Calculations on Ga₂HgSe₂ (R3̄m) with vdW-DF3-opt2 yield a density of 6.11 g/cm³ and an energy above competing phases of 29 meV/atom.

Calculations on GeSbTe3 (R3m) with r2SCAN+rVV10 yield a density of 6.37 g/cm³, an energy above competing phases of 44 meV/atom, a cohesive energy of 2.94 eV/atom and a states at Fermi level of 0.52 per eV per atom.

With r²SCAN, we obtain for FeMnRh₂ (Fm3̄m) a density of 9.55 g/cm³, an energy above competing phases of -6 meV/atom, a cohesive energy of 5.06 eV/atom and a states at Fermi level of 0.29 per eV per atom.

With r2SCAN+rVV10, we obtain for Co₄Ge₄LaRb₂ (I4/mmm) a density of 5.12 g/cm³, a cohesive energy of 4.07 eV/atom and a states at Fermi level of 0.561 per eV per atom.

With r2SCAN0, we obtain for Ba₃₅O₃₆Zn (P3m1) a density of 6.21 g/cm³ and an energy above competing phases of 42 meV/atom.

With r2SCAN+rVV10, we obtain for CaHg₂Te₄Zn (I4̄2m) a density of 6.04 g/cm³ and a cohesive energy of 2.49 eV/atom.

Calculations on CsReO4 (Pbcn) with r2SCAN+rVV10 yield a density of 4.90 g/cm³, an energy above competing phases of 29 meV/atom and a cohesive energy of 5.40 eV/atom. Experiment gives CsReO4 (orthorhombic H0_4, Pnma) a density of 4.99 g/cm³.

Calculations on 1T-CrSe₂ with r2SCAN+rVV10 yield a density of 5.74 g/cm³, an energy above competing phases of 43 meV/atom, a cohesive energy of 3.70 eV/atom and a states at Fermi level of 0.49 per eV per atom.

With r2SCAN+rVV10, we obtain for Zn3TeO4F4 (P2/c) a density of 5.80 g/cm³, an energy above competing phases of -1 meV/atom and a cohesive energy of 3.85 eV/atom.

With r²SCAN, we obtain for Hf₉Li₃N₁₁ (P6₃mc) a density of 11.48 g/cm³, an energy above competing phases of 47 meV/atom, a cohesive energy of 6.72 eV/atom and a states at Fermi level of 0.12 per eV per atom.

Calculations on Al₄CoCuNa₂Si₂ (I4/mmm) with r²SCAN yield a density of 3.28 g/cm³, a cohesive energy of 3.63 eV/atom and a states at Fermi level of 0.187 per eV per atom.

With r²SCAN, we obtain for BeMg₃Pt₅ (P6̄2m) a density of 13.21 g/cm³, an energy above competing phases of 35 meV/atom, a cohesive energy of 4.94 eV/atom and a states at Fermi level of 0.35 per eV per atom.

Calculations on InMgS₄Sc (P4̄m2) with r2SCAN+rVV10 yield a density of 3.39 g/cm³, an energy above competing phases of 9 meV/atom and a cohesive energy of 4.54 eV/atom.

With r2SCAN+rVV10, we obtain for Al₃SbTe₃ (C222₁) a density of 4.48 g/cm³, an energy above competing phases of 2 meV/atom and a cohesive energy of 3.52 eV/atom.

Calculations on Co₃CuNi₂Te₂ (P3m1) with r²SCAN yield a density of 7.45 g/cm³, an energy above competing phases of 117 meV/atom, a cohesive energy of 3.98 eV/atom and a states at Fermi level of 0.71 per eV per atom.

With r2SCAN+rVV10, we obtain for Pb9TiO11 (P4) a density of 9.11 g/cm³, an energy above competing phases of 64 meV/atom and a cohesive energy of 4.58 eV/atom.

With r²SCAN, we obtain for AsH₆Si₃ (P3̄) a density of 1.11 g/cm³, an energy above competing phases of 35 meV/atom and a cohesive energy of 3.08 eV/atom.

With r²SCAN, we obtain for wurtzite-stannite CdCu₂Se₄Si a density of 5.40 g/cm³, an energy above competing phases of -2 meV/atom and a cohesive energy of 3.43 eV/atom.

Calculations on Lu₅N₅Ta₂ (I4/mmm) with r²SCAN yield a density of 12.63 g/cm³, an energy above competing phases of 73 meV/atom, a cohesive energy of 6.78 eV/atom and a states at Fermi level of 0.38 per eV per atom.

Calculations on AlNaSSe₂SiTe (P1) with r2SCAN+rVV10 yield a density of 3.45 g/cm³ and a cohesive energy of 3.82 eV/atom.

Calculations on As₃Cr₄STi (C2/m) with GGA-PBEsol yield a density of 6.80 g/cm³, an energy above competing phases of 76 meV/atom and a states at Fermi level of 0.40 per eV per atom.

With GGA-PBEsol, we obtain for AlBe₃CuO₅ (R3m) a density of 4.10 g/cm³ and an energy above competing phases of 5 meV/atom.

With GGA-PBEsol, we obtain for GeMoSb (P4/nmm) a density of 8.96 g/cm³ and a states at Fermi level of 0.87 per eV per atom.

With r2SCAN+rVV10, we obtain for VO(AsO4) (P4/n) a density of 4.26 g/cm³, an energy above competing phases of -23 meV/atom and a cohesive energy of 5.08 eV/atom.

Calculations on HfN₃Y₂ (R3̄m) with r²SCAN yield a density of 8.21 g/cm³, an energy above competing phases of 34 meV/atom, a cohesive energy of 6.77 eV/atom and a states at Fermi level of 0.16 per eV per atom.

Calculations on K₂Mo₃Te₄ (Pm3̄m) with r²SCAN yield a density of 5.03 g/cm³, an energy above competing phases of 140 meV/atom and a cohesive energy of 3.62 eV/atom.

With r²SCAN, we obtain for AlLa₄LiO₈ (Cmmm) a density of 6.57 g/cm³, an energy above competing phases of 9 meV/atom and a cohesive energy of 6.59 eV/atom.

With r2SCAN+rVV10, we obtain for In₆Mo₂₃Rb₂S₁₄Se₁₀W (Pm) a density of 6.23 g/cm³, an energy above competing phases of 44 meV/atom and a cohesive energy of 4.81 eV/atom.

With r2SCAN+rVV10, we obtain for CuGaTe₄Zn₂ (I4̄2m) a density of 5.83 g/cm³, an energy above competing phases of 5 meV/atom and a cohesive energy of 2.97 eV/atom.

Calculations on CdAl3PbAs5 (R3m) with r²SCAN yield a density of 5.02 g/cm³, an energy above competing phases of 164 meV/atom and a cohesive energy of 3.17 eV/atom.

Calculations on TiTa6V12WS38 (P1) with r²SCAN yield a density of 4.63 g/cm³, an energy above competing phases of 22 meV/atom and a cohesive energy of 5.08 eV/atom.

With r²SCAN, we obtain for N₈Sc₅Zr₃ (R3̄m) a density of 5.45 g/cm³, an energy above competing phases of 3 meV/atom, a cohesive energy of 6.85 eV/atom and a states at Fermi level of 0.21 per eV per atom.